We ran PW91 on Pt4GeSi3 [Pm] (+0.5% biaxial strain in the (010) plane) and found that its density of states within about 0.2 eV of the Fermi energy is 0.234 states/eV per atom.